Relaxed structures from a DFT study of interstitial H near the interface of amorphous HfO2 on monolayer WSe2

They can include metastable forms and reference structures, such as a clean host or a free molecule. Learned potentials proposed many of the starting structures, and made any amorphous part.

A periodic cell (H9Hf50O104Se32W16, charge -1), relaxed in r2SCAN+rVV10:
211
Lattice="13.1978 0 0 0 11.4296 0 0 0 20.1295" pbc="T T T"
Se 2.027 0.639 1.642
Se 8.672 0.647 1.567
Se 5.329 0.676 1.631
Se 11.966 0.652 1.607
Se 0.399 3.505 1.595
Se 3.663 3.484 1.619
Se 6.988 3.504 1.553
Se 10.333 3.502 1.562
Se 2.032 6.382 1.614
Se 5.301 6.375 1.579
Se 8.658 6.396 1.553
Se 11.968 6.369 1.587
Se 0.4 9.229 1.614
Se 7.024 9.247 1.594
Se 10.322 9.237 1.593
Se 3.66 9.267 1.638
W 8.666 2.564 3.214
W 7.003 5.421 3.2
W 10.307 5.414 3.222
W 5.344 8.304 3.233
W 8.663 8.289 3.247
W 2.025 2.547 3.292
W 5.348 2.59 3.268
W 11.946 2.559 3.267
W 0.384 5.411 3.265
W 3.667 5.404 3.257
W 2.041 8.281 3.294
W 11.95 8.265 3.269
W 0.389 11.123 3.306
W 3.687 11.142 3.313
W 7.023 11.149 3.253
W 10.309 11.139 3.264
Se 5.348 6.375 4.847
Se 5.387 0.691 4.947
Se 8.663 0.681 4.916
Se 0.374 3.522 4.945
Se 3.674 3.513 4.935
Se 7.043 3.537 4.872
Se 10.284 3.525 4.904
Se 2.022 6.361 4.926
Se 8.646 6.361 4.872
Se 11.927 6.357 4.931
Se 7.005 9.235 4.911
Se 10.299 9.229 4.934
Se 2.034 0.65 4.981
Se 11.934 0.665 4.952
Se 0.385 9.211 4.964
Se 3.714 9.219 4.955
H 5.869 6.591 7.024
O 5.442 3.486 7.252
H 2.798 5.668 7.256
H 8.444 6.982 7.348
H 0.358 0.377 7.545
O 3.542 6.111 7.683
O 0.103 10.879 7.698
O 0.94 2.114 7.754
O 10.973 2.503 7.814
O 6.18 6.254 7.878
Hf 5.982 1.76 8.046
O 8.355 7.706 7.982
O 4.013 1.015 8.217
O 2.752 9.443 8.175
O 7.98 1.379 8.402
O 13.088 5.029 8.507
O 1.034 7.656 8.537
Hf 12.667 3.154 8.642
Hf 5.003 4.719 8.753
O 11.914 8.624 8.868
O 6.036 11.196 8.86
O 10.646 6.393 8.988
Hf 2.407 1.94 9.054
O 3.144 3.899 9.14
Hf 3.019 7.576 9.075
Hf 0.636 9.64 9.074
O 5.034 8.649 9.155
Hf 4.082 10.541 9.219
Hf 9.892 2.03 9.345
Hf 9.965 8.262 9.286
Hf 12.69 6.703 9.521
Hf 6.745 7.493 9.459
O 8.753 3.753 9.578
O 5.798 2.88 9.682
O 9.845 11.189 9.672
O 2.098 0.035 9.815
O 8.068 9.197 9.803
Hf 7.79 11.235 9.845
O 4.378 6.358 10.092
O 0.813 2.871 10.241
O 6.551 5.38 10.229
O 11.716 1.332 10.274
O 11.267 3.638 10.331
Hf 9.886 5.191 10.567
O 1.838 6.244 10.578
O 2.235 9.068 10.609
O 8.789 7.044 10.709
O 12.974 10.536 10.871
O 8.395 1.465 11.035
Hf 7.273 3.363 11.018
Hf 2.302 4.296 11.044
O 3.215 2.233 11.051
O 13.147 7.961 11.159
O 10.477 8.981 11.19
O 4.415 10.785 11.23
Hf 11.099 11.096 11.319
O 11.541 6.07 11.359
O 6.388 7.888 11.535
O 7.106 10.513 11.665
Hf 12.613 2.595 11.833
Hf 1.579 10.973 11.8
Hf 5.268 6.11 11.904
Hf 8.445 8.748 12.047
O 8.804 4.387 12.101
Hf 1.763 7.712 12.107
O 6.298 1.906 12.249
Hf 4.391 1.284 12.308
O 3.735 4.833 12.308
O 0.817 4.223 12.371
O 3.834 7.855 12.452
O 6.263 4.421 12.588
Hf 11.719 7.618 12.649
Hf 5.279 9.413 12.598
O 0.727 1.22 12.668
O 11.223 1.206 12.748
O 9.367 10.657 12.892
O 2.934 0.165 13.147
Hf 7.614 0.523 13.126
O 1.342 9.465 13.163
O 11.779 3.663 13.38
O 0.461 7.003 13.539
O 9.749 8.044 13.491
O 5.575 11.306 13.55
O 7.147 8.943 13.668
O 11.932 9.486 13.662
O 8.549 2.266 13.751
O 3.68 2.579 13.793
Hf 7.845 4.238 13.946
O 7.971 6.238 14.128
O 11.438 6.174 14.146
O 5.253 6.369 14.062
Hf 0.031 5.001 14.15
Hf 10.506 2.364 14.266
Hf 4.336 4.374 14.382
Hf 2.047 1.472 14.506
O 2.732 5.593 14.601
O 4.772 9.053 14.633
O 0.788 3.096 14.848
Hf 10.271 10.002 14.758
O 7.553 0.027 15.112
O 6.258 3.876 15.107
O 9.599 4.242 15.149
Hf 6.634 7.627 15.117
Hf 0.361 9.421 15.068
H 3.817 0.639 15.217
Hf 9.749 6.486 15.16
O 10.155 0.623 15.309
Hf 3.512 7.297 15.268
O 1.274 11.209 15.469
Hf 5.409 10.899 15.558
O 2.056 8.583 15.791
O 10.2 8.334 15.934
O 11.939 10.334 16.001
O 11.506 2.564 16.099
O 13.133 5.152 16.16
O 5.198 7.118 16.42
O 4.221 3.936 16.507
O 7.957 6.922 16.453
O 2.267 2.066 16.551
O 6.599 9.433 16.592
O 5.978 1.141 16.751
O 12.898 8.007 16.837
Hf 8.276 0.747 16.932
O 8.11 2.824 16.879
Hf 0.274 3.155 16.885
Hf 11.392 0.56 17.149
Hf 6.173 3.367 17.102
O 10.179 5.823 17.099
O 2.959 6.597 17.099
O 9.583 10.569 17.174
O 4.01 10.864 17.159
Hf 10.093 3.698 17.271
Hf 2.018 0.113 17.453
O 0.07 1.164 17.611
Hf 1.675 8.014 17.846
Hf 10.789 8.881 17.812
Hf 12.387 6.088 17.909
O 9.958 1.669 17.999
O 6.451 5.139 18.04
Hf 3.212 3.12 18.108
O 11.885 4.079 18.176
Hf 4.745 6.493 18.242
Hf 8.17 6.424 18.316
O 1.412 3.796 18.362
O 1.333 9.949 18.352
Hf 7.091 9.435 18.505
O 7.325 0.061 18.574
Hf 5.094 0.482 18.569
O 8.879 8.359 18.633
O 5.214 2.606 18.731
O 11.747 10.512 18.698
O 3.1 1.157 18.867
O 8.993 4.553 18.932
O 0.808 6.611 18.893
O 11.275 7.374 18.939
O 6.472 7.495 18.912
O 3.621 8.108 18.945
H 12.707 10.385 18.858
O 3.62 4.992 19.152
H 2.694 5.309 19.202
H 4.136 8.924 19.191
O 5.362 10.078 19.342
H 8.444 3.964 19.467

A periodic cell (H9Hf50O104Se32W16, net moment 1 μB), relaxed in r2SCAN+rVV10:
211
Lattice="13.1978 0 0 0 11.4296 0 0 0 20.1295" pbc="T T T"
Se 6.975 3.522 1.541
Se 8.646 6.412 1.536
Se 2.015 0.661 1.631
Se 5.314 0.693 1.61
Se 8.66 0.672 1.556
Se 11.954 0.675 1.599
Se 0.385 3.524 1.591
Se 3.648 3.498 1.612
Se 10.322 3.52 1.557
Se 2.017 6.398 1.607
Se 5.285 6.391 1.564
Se 11.957 6.385 1.578
Se 0.387 9.249 1.601
Se 3.645 9.29 1.621
Se 7.005 9.276 1.569
Se 10.313 9.261 1.575
W 8.652 2.585 3.206
W 3.656 5.422 3.246
W 6.987 5.442 3.185
W 10.293 5.434 3.212
W 5.327 8.321 3.213
W 8.649 8.311 3.221
W 7.007 11.175 3.236
W 2.011 2.566 3.287
W 5.336 2.604 3.256
W 11.934 2.578 3.262
W 0.37 5.429 3.26
W 2.029 8.302 3.279
W 11.936 8.285 3.254
W 0.377 11.142 3.294
W 3.677 11.163 3.299
W 10.295 11.159 3.251
Se 5.337 6.398 4.836
Se 5.375 0.708 4.937
Se 8.648 0.7 4.904
Se 11.921 0.681 4.943
Se 0.361 3.54 4.942
Se 3.664 3.531 4.924
Se 10.269 3.547 4.896
Se 7.026 3.56 4.861
Se 2.012 6.383 4.915
Se 8.63 6.387 4.854
Se 11.911 6.38 4.922
Se 3.702 9.238 4.938
Se 10.282 9.247 4.916
Se 6.991 9.254 4.885
Se 2.023 0.667 4.97
Se 0.372 9.23 4.95
H 5.815 6.668 7.063
H 2.816 5.714 7.178
O 5.43 3.445 7.259
H 8.48 7.042 7.324
H 0.362 0.378 7.54
O 3.53 6.102 7.701
O 0.123 10.879 7.709
O 0.939 2.105 7.766
O 10.982 2.508 7.821
O 6.134 6.308 7.905
O 8.387 7.736 7.991
Hf 5.954 1.734 8.086
O 2.817 9.398 8.184
O 4.013 0.976 8.271
O 7.96 1.361 8.449
O 13.092 5.064 8.482
O 1.036 7.688 8.545
Hf 12.684 3.188 8.62
Hf 4.99 4.71 8.734
O 11.931 8.662 8.909
O 6.019 11.155 8.947
O 10.671 6.418 9.02
Hf 2.388 1.904 9.081
O 3.161 3.811 9.147
Hf 2.989 7.536 9.116
Hf 0.645 9.669 9.111
Hf 9.917 2.02 9.348
Hf 9.998 8.288 9.305
O 5.004 8.541 9.332
Hf 4.066 10.492 9.282
Hf 6.825 7.486 9.486
O 8.767 3.749 9.591
Hf 12.725 6.714 9.555
O 5.808 2.917 9.691
O 9.862 11.196 9.704
O 2.083 11.411 9.796
O 8.091 9.204 9.85
Hf 7.8 11.235 9.885
O 0.828 2.927 10.236
O 6.493 5.466 10.207
O 4.088 6.07 10.211
O 11.728 1.342 10.289
O 11.295 3.655 10.323
Hf 9.91 5.199 10.576
O 1.635 6.252 10.604
O 2.245 9.05 10.617
O 8.781 7.042 10.714
O 13.04 10.587 10.932
Hf 7.3 3.322 11.016
Hf 2.341 4.371 11.007
O 8.412 1.46 11.08
O 3.166 2.111 11.119
O 13.111 8.034 11.193
O 10.478 8.982 11.22
O 11.555 6.081 11.392
O 4.262 10.761 11.351
Hf 11.143 11.108 11.351
O 6.377 7.84 11.581
O 7.063 10.499 11.694
Hf 12.62 2.649 11.812
Hf 1.684 11.007 11.831
Hf 5.226 6.056 11.897
O 8.823 4.386 12.098
Hf 1.712 7.747 12.13
Hf 8.431 8.748 12.073
O 6.27 1.847 12.186
Hf 4.366 1.278 12.416
O 0.857 4.239 12.388
O 3.736 4.7 12.391
O 3.803 7.808 12.455
O 6.291 4.387 12.552
Hf 5.256 9.358 12.602
O 0.753 1.257 12.658
Hf 11.685 7.662 12.657
O 11.26 1.23 12.764
O 9.357 10.675 12.885
Hf 7.615 0.529 13.135
O 1.347 9.504 13.167
O 11.76 3.714 13.343
O 2.93 0.167 13.363
O 9.731 8.062 13.51
O 0.436 7.079 13.595
O 5.577 11.263 13.612
O 8.558 2.271 13.749
O 7.126 8.928 13.708
O 11.896 9.53 13.675
Hf 7.855 4.25 13.928
O 3.692 2.484 13.984
Hf 0.012 5.049 14.136
O 7.981 6.246 14.083
O 5.221 6.323 14.051
O 11.427 6.203 14.156
Hf 10.523 2.398 14.258
Hf 4.291 4.366 14.434
Hf 1.869 1.545 14.466
H 6.283 1.9 14.546
O 2.69 5.582 14.624
O 4.777 8.99 14.639
O 0.672 3.132 14.842
Hf 10.212 10.045 14.787
O 6.264 4.003 15.136
O 9.597 4.263 15.143
Hf 6.623 7.529 15.092
Hf 0.324 9.422 15.06
O 7.703 11.32 15.119
Hf 9.744 6.508 15.165
O 10.186 0.664 15.321
Hf 3.482 7.288 15.277
O 1.21 11.251 15.446
Hf 5.619 10.724 15.561
O 2.029 8.586 15.787
O 10.139 8.363 15.947
O 11.914 10.329 16.028
O 11.497 2.6 16.108
O 13.138 5.196 16.162
O 7.935 6.821 16.446
O 5.182 7.076 16.418
O 2.276 2.084 16.482
O 4.226 3.952 16.532
O 6.662 9.335 16.599
O 6.07 1.125 16.657
O 12.855 8.031 16.849
O 4.003 11.07 16.812
Hf 8.304 0.774 16.943
O 8.122 2.856 16.87
Hf 0.235 3.225 16.904
Hf 6.199 3.418 17.109
O 10.207 5.843 17.096
O 2.937 6.596 17.105
Hf 11.391 0.584 17.157
O 9.608 10.606 17.193
Hf 10.088 3.729 17.263
Hf 1.939 0.154 17.411
O 0.079 1.196 17.61
Hf 1.663 8.017 17.847
Hf 10.813 8.91 17.8
Hf 12.358 6.124 17.918
O 9.959 1.696 18.008
Hf 3.208 3.117 18.092
O 6.436 5.144 18.093
O 11.893 4.098 18.177
Hf 8.162 6.439 18.335
Hf 4.724 6.497 18.256
O 1.372 9.963 18.323
Hf 5.077 0.502 18.427
O 1.417 3.783 18.371
O 7.31 0.057 18.552
O 8.865 8.37 18.603
Hf 7.088 9.437 18.552
O 5.224 2.578 18.678
O 11.743 10.55 18.715
O 3.108 1.13 18.792
O 9.001 4.577 18.928
O 0.788 6.623 18.895
O 6.455 7.508 18.917
O 3.59 8.107 18.942
H 12.689 10.429 18.927
O 11.26 7.411 18.952
O 3.622 4.975 19.148
H 2.697 5.287 19.233
H 4.097 8.938 19.162
O 5.26 10.092 19.167
H 8.482 3.991 19.495

A periodic cell (H9Hf50O104Se32W16, charge +1), relaxed in r2SCAN+rVV10:
211
Lattice="13.1978 0 0 0 11.4296 0 0 0 20.1295" pbc="T T T"
Se 6.982 3.531 1.534
Se 8.653 6.422 1.527
Se 2.02 0.671 1.63
Se 5.319 0.702 1.604
Se 8.668 0.681 1.55
Se 11.961 0.685 1.597
Se 0.392 3.532 1.591
Se 3.651 3.505 1.609
Se 10.331 3.528 1.553
Se 2.021 6.407 1.604
Se 5.288 6.401 1.556
Se 11.965 6.394 1.575
Se 0.392 9.259 1.599
Se 3.648 9.301 1.618
Se 7.012 9.288 1.56
Se 10.321 9.271 1.571
W 5.343 2.613 3.25
W 8.658 2.595 3.2
W 3.661 5.431 3.239
W 10.299 5.443 3.205
W 6.993 5.452 3.175
W 5.333 8.332 3.205
W 8.655 8.321 3.212
W 7.014 11.185 3.23
W 10.301 11.168 3.247
W 2.017 2.574 3.286
W 11.94 2.587 3.26
W 0.376 5.439 3.258
W 2.034 8.311 3.275
W 11.942 8.294 3.25
W 0.383 11.151 3.292
W 3.683 11.173 3.296
Se 5.343 6.408 4.826
Se 8.635 6.398 4.845
Se 5.383 0.719 4.933
Se 8.653 0.71 4.898
Se 11.925 0.69 4.94
Se 0.366 3.55 4.941
Se 3.673 3.542 4.919
Se 7.033 3.573 4.852
Se 10.274 3.558 4.891
Se 2.02 6.392 4.912
Se 11.915 6.389 4.917
Se 0.378 9.237 4.946
Se 3.71 9.247 4.933
Se 6.997 9.263 4.877
Se 10.286 9.255 4.91
Se 2.03 0.675 4.967
H 5.802 6.679 7.043
H 2.804 5.703 7.193
O 5.457 3.427 7.267
H 8.482 7.036 7.308
H 0.358 0.366 7.528
O 3.522 6.086 7.716
O 0.128 10.867 7.711
O 0.941 2.084 7.764
O 10.981 2.496 7.824
O 6.112 6.317 7.888
O 8.394 7.711 7.997
Hf 5.958 1.703 8.07
O 2.82 9.377 8.2
O 4.02 0.953 8.274
O 7.964 1.345 8.457
O 13.111 5.055 8.488
Hf 12.695 3.18 8.608
O 1.043 7.681 8.55
Hf 4.984 4.701 8.711
O 11.936 8.648 8.92
O 6.027 11.115 8.921
O 10.686 6.394 9.02
Hf 2.391 1.883 9.074
O 3.162 3.788 9.123
Hf 2.986 7.516 9.136
Hf 0.655 9.663 9.107
Hf 9.929 2.003 9.345
Hf 10.008 8.261 9.304
Hf 4.073 10.473 9.282
O 4.997 8.507 9.367
Hf 6.829 7.461 9.477
O 8.77 3.731 9.608
Hf 12.743 6.703 9.561
O 5.794 2.865 9.707
O 9.861 11.202 9.722
O 2.093 11.391 9.801
O 8.102 9.179 9.859
Hf 7.798 11.209 9.871
O 0.837 2.923 10.23
O 6.475 5.459 10.164
O 4.057 6.005 10.242
O 11.738 1.328 10.287
O 11.311 3.642 10.313
Hf 9.94 5.186 10.564
O 1.628 6.25 10.606
O 2.259 9.033 10.643
O 8.784 7.008 10.723
O 13.049 10.572 10.931
Hf 7.281 3.31 10.985
Hf 2.351 4.365 10.98
O 8.334 1.433 11.096
O 3.168 2.113 11.116
O 13.113 8.022 11.209
O 10.476 8.964 11.222
O 4.283 10.763 11.35
O 11.567 6.065 11.4
Hf 11.155 11.095 11.353
O 6.379 7.811 11.598
O 7.043 10.48 11.685
Hf 12.631 2.649 11.807
Hf 1.684 10.991 11.831
Hf 5.218 6.047 11.905
O 8.911 4.312 12.12
Hf 1.702 7.739 12.149
Hf 8.434 8.729 12.068
Hf 4.366 1.275 12.41
O 6.266 1.933 12.358
O 0.873 4.248 12.379
O 3.746 4.654 12.403
O 6.386 4.467 12.487
O 3.821 7.758 12.503
Hf 5.266 9.356 12.598
O 0.747 1.245 12.662
O 11.248 1.229 12.748
Hf 11.676 7.653 12.663
O 9.356 10.655 12.877
Hf 7.631 0.506 13.111
O 1.358 9.498 13.177
O 2.937 0.16 13.356
O 11.787 3.701 13.352
O 9.712 8.035 13.514
O 0.405 7.123 13.627
O 5.587 11.283 13.621
O 7.124 8.923 13.71
O 11.887 9.529 13.674
O 8.551 2.238 13.804
Hf 7.915 4.245 13.843
O 3.679 2.459 14.001
Hf 0.03 5.059 14.136
O 7.944 6.213 14.133
O 5.199 6.185 14.155
O 11.418 6.188 14.157
Hf 10.531 2.39 14.254
Hf 4.084 4.391 14.44
Hf 1.853 1.514 14.465
O 2.545 5.628 14.594
O 4.783 8.981 14.63
H 6.082 2.607 14.678
O 0.708 3.145 14.844
Hf 10.214 10.039 14.789
O 6.191 3.534 14.946
O 9.595 4.261 15.138
Hf 6.618 7.549 15.12
Hf 0.312 9.392 15.07
O 7.683 11.361 15.106
Hf 9.742 6.502 15.176
O 10.21 0.652 15.306
Hf 3.468 7.318 15.282
O 1.201 11.243 15.456
Hf 5.613 10.729 15.562
O 2.056 8.624 15.799
O 10.162 8.356 15.948
O 11.914 10.315 16.042
O 11.501 2.599 16.101
O 13.128 5.194 16.159
O 5.164 7.163 16.44
O 2.299 2.096 16.48
O 4.269 4.019 16.536
O 7.939 6.87 16.461
O 6.032 1.152 16.616
O 6.679 9.353 16.589
O 12.893 8.024 16.827
O 3.996 11.06 16.815
Hf 8.297 0.789 16.926
O 8.099 2.881 16.872
Hf 0.229 3.23 16.898
Hf 11.392 0.588 17.146
O 10.188 5.844 17.102
O 2.933 6.592 17.088
Hf 6.181 3.408 17.159
O 9.59 10.612 17.17
Hf 10.083 3.731 17.264
Hf 1.934 0.155 17.416
O 0.081 1.202 17.601
Hf 10.801 8.928 17.805
Hf 12.365 6.129 17.913
Hf 1.666 8.023 17.855
O 9.946 1.699 17.982
O 6.449 5.167 18.04
Hf 3.194 3.125 18.089
O 11.889 4.103 18.169
Hf 4.727 6.511 18.257
Hf 8.185 6.454 18.348
O 1.378 9.968 18.333
Hf 5.07 0.494 18.42
O 1.416 3.791 18.365
O 7.286 0.077 18.52
O 8.874 8.389 18.612
Hf 7.092 9.447 18.553
O 5.248 2.583 18.686
O 11.72 10.572 18.718
O 3.116 1.151 18.79
O 9.001 4.58 18.929
O 0.79 6.625 18.892
O 11.263 7.42 18.932
O 6.466 7.515 18.913
O 3.588 8.104 18.944
H 12.656 10.459 18.969
O 3.634 4.976 19.139
H 4.093 8.937 19.164
O 5.258 10.091 19.151
H 2.716 5.294 19.265
H 8.511 4 19.528

A periodic cell (H9Hf50O104Se32W16, charge -1), relaxed in r2SCAN+rVV10:
211
Lattice="13.1978 0 0 0 11.4296 0 0 0 20.1295" pbc="T T T"
Se 6.948 3.484 1.541
Se 8.617 6.376 1.542
Se 1.984 0.622 1.628
Se 8.63 0.631 1.561
Se 11.922 0.637 1.603
Se 5.286 0.654 1.609
Se 0.353 3.486 1.592
Se 3.619 3.459 1.608
Se 10.293 3.484 1.56
Se 11.926 6.348 1.584
Se 1.987 6.361 1.607
Se 5.259 6.353 1.563
Se 0.355 9.211 1.605
Se 6.975 9.236 1.572
Se 10.282 9.223 1.582
Se 3.616 9.25 1.62
W 8.623 2.547 3.207
W 3.626 5.383 3.243
W 6.959 5.403 3.187
W 10.263 5.396 3.218
W 5.297 8.281 3.215
W 8.618 8.273 3.228
W 6.974 11.135 3.24
W 1.981 2.527 3.284
W 11.903 2.54 3.266
W 5.306 2.564 3.254
W 0.342 5.392 3.262
W 11.907 8.248 3.26
W 1.999 8.263 3.281
W 0.348 11.105 3.296
W 3.647 11.125 3.296
W 10.265 11.121 3.258
Se 5.303 6.353 4.834
Se 11.893 0.643 4.949
Se 5.339 0.67 4.935
Se 8.613 0.663 4.909
Se 0.334 3.501 4.944
Se 3.635 3.492 4.922
Se 6.996 3.519 4.859
Se 10.239 3.507 4.902
Se 1.985 6.343 4.917
Se 8.599 6.348 4.862
Se 11.884 6.341 4.926
Se 3.672 9.201 4.939
Se 6.957 9.215 4.89
Se 10.252 9.209 4.922
Se 1.995 0.631 4.97
Se 0.344 9.194 4.955
H 5.747 6.834 7.054
O 5.42 3.48 7.226
H 2.711 5.741 7.311
H 8.515 7.068 7.35
H 0.397 0.425 7.577
O 3.481 6.176 7.703
O 0.146 10.925 7.723
O 0.976 2.14 7.802
O 11.039 2.497 7.86
O 6.094 6.432 7.862
O 8.412 7.78 7.996
Hf 5.924 1.822 8.164
O 2.842 9.431 8.218
O 4.035 1.026 8.316
O 13.099 5.109 8.492
Hf 12.72 3.226 8.649
O 1.031 7.744 8.568
O 7.899 1.52 8.673
Hf 4.983 4.806 8.681
O 11.933 8.731 8.939
O 6.058 11.142 8.875
O 10.687 6.479 9.04
Hf 2.418 1.951 9.138
O 3.154 3.866 9.113
Hf 2.976 7.583 9.173
Hf 0.64 9.725 9.151
Hf 9.998 8.354 9.332
Hf 4.109 10.526 9.297
Hf 9.994 2.027 9.425
O 4.987 8.552 9.386
Hf 6.836 7.558 9.485
O 8.831 3.798 9.561
Hf 12.726 6.759 9.576
O 5.774 3.124 9.662
O 2.11 0.017 9.811
O 9.826 11.247 9.763
O 8.09 9.27 9.862
Hf 7.72 11.323 10.021
O 6.507 5.593 10.141
O 4.056 6.021 10.243
O 11.784 1.35 10.338
O 0.868 2.971 10.268
O 11.321 3.666 10.35
Hf 9.919 5.237 10.596
O 1.636 6.296 10.617
O 2.223 9.074 10.643
O 8.801 7.083 10.721
Hf 7.396 3.206 10.903
Hf 2.406 4.414 11.016
O 13.075 10.62 10.975
O 8.684 1.536 11.231
O 3.27 2.178 11.156
O 13.101 8.056 11.225
O 10.489 9.007 11.253
O 6.334 1.343 11.398
O 11.572 6.09 11.411
O 4.251 10.719 11.356
Hf 11.158 11.125 11.402
O 6.384 7.826 11.594
Hf 12.672 2.669 11.844
O 7.13 10.405 11.78
Hf 1.785 11.04 11.84
Hf 5.287 5.997 11.863
O 8.825 4.377 12.074
Hf 8.445 8.749 12.1
Hf 1.706 7.771 12.155
O 6.307 4.197 12.414
O 0.9 4.297 12.405
O 3.768 4.716 12.43
Hf 4.543 1.367 12.477
O 3.784 7.798 12.45
Hf 5.251 9.328 12.59
O 0.826 1.295 12.66
Hf 11.688 7.669 12.685
O 11.348 1.223 12.824
O 9.387 10.677 12.943
Hf 7.58 0.585 13.115
O 1.394 9.551 13.189
O 3.027 0.245 13.34
O 11.805 3.724 13.371
O 9.742 8.032 13.53
H 6.17 1.964 13.646
O 5.581 11.203 13.57
O 0.435 7.155 13.654
O 7.137 8.877 13.747
O 11.899 9.544 13.675
O 8.592 2.262 13.78
Hf 7.815 4.175 13.886
O 3.691 2.546 14.021
O 5.244 6.296 13.991
O 7.977 6.184 14.054
Hf 0.062 5.075 14.161
O 11.454 6.192 14.175
Hf 10.554 2.403 14.265
Hf 1.913 1.569 14.456
Hf 4.254 4.407 14.482
O 2.642 5.634 14.616
O 4.758 8.977 14.633
Hf 10.211 10.047 14.805
O 0.713 3.158 14.86
Hf 0.336 9.445 15.034
O 6.238 4.076 15.139
O 9.593 4.249 15.132
Hf 9.741 6.472 15.144
Hf 6.624 7.465 15.062
O 7.665 11.338 15.1
Hf 3.458 7.331 15.269
O 10.164 0.677 15.352
O 1.242 11.267 15.43
Hf 5.63 10.716 15.529
O 2.019 8.616 15.818
O 10.157 8.338 15.946
O 11.936 10.349 16.018
O 11.516 2.594 16.116
O 13.158 5.197 16.194
O 7.942 6.797 16.427
O 5.16 7.023 16.378
O 2.281 2.09 16.509
O 6.055 1.147 16.621
O 4.198 3.985 16.571
O 6.641 9.314 16.584
O 4.01 11.065 16.797
Hf 8.304 0.779 16.9
O 8.118 2.859 16.861
Hf 0.247 3.216 16.915
O 12.84 8.028 16.893
Hf 6.186 3.399 17.07
O 10.209 5.827 17.092
O 2.915 6.612 17.099
Hf 11.39 0.576 17.166
O 9.605 10.583 17.17
Hf 10.086 3.722 17.253
Hf 1.948 0.146 17.401
O 0.082 1.181 17.613
Hf 10.809 8.884 17.797
Hf 12.352 6.111 17.938
Hf 1.643 8.019 17.864
O 9.951 1.69 18.006
Hf 3.205 3.105 18.122
O 6.43 5.123 18.087
O 11.887 4.086 18.188
Hf 4.711 6.472 18.227
Hf 8.147 6.419 18.315
O 1.373 9.969 18.343
Hf 5.087 0.495 18.395
O 1.407 3.758 18.411
O 7.307 0.045 18.506
Hf 7.079 9.423 18.519
O 8.85 8.35 18.598
O 5.227 2.567 18.671
O 11.737 10.531 18.714
O 3.117 1.108 18.797
O 8.994 4.565 18.924
O 0.782 6.616 18.92
O 6.436 7.493 18.89
O 3.596 8.091 18.939
H 12.687 10.412 18.91
O 11.237 7.39 18.97
O 3.605 4.98 19.164
H 2.679 5.29 19.243
H 4.108 8.919 19.159
O 5.266 10.091 19.166
H 8.455 3.97 19.461
